First-principles data

formula; theory; cell volume per atom [Å³/atom]
CsCl-type InPd; r²SCAN; 17